Computed values

At the r²SCAN+rVV10//rev-vdW-DF2 level, the reaction Ru(dmbd)(CO)3* → Ru(CH3C(CH2)C(CH2)CH2)(CO)3* + H* on Ru(10-15) precovered with 1.2 dmbd per nm² (1.69 nm² cell, dmbd: 2,3-dimethylbutadiene) (remark: the same calculation in rev-vdW-DF2 missed its lab check on clean surfaces' barriers; the clean surface was searched harder than the layer; it binds differently on the clean surface) shows an energy of the transition state less that on the clean surface, both relative to the gas of 1.08 eV.
At the optB88-vdW//rev-vdW-DF2 level, the elementary step Co(CH2CHCH2)(CO)3* → Co(CH2CHCH)(CO)3* + H* on the Si termination of CoSi2(111) at 6.1 nm⁻² I precoverage (slab area 1.49 × 10⁻¹⁴ cm² per cell) (remark: the same calculation in rev-vdW-DF2 missed its lab check on clean surfaces' barriers; the barrier may be far too high, as the path may not begin at the reactant's lowest pose; the layer rearranges into a higher form than its reference, and a lower one may exist; the search may have missed a lower arrangement of the layer; it binds differently on the clean surface) shows an energy of the transition state less that on the clean surface, both relative to the gas of 1.69 eV.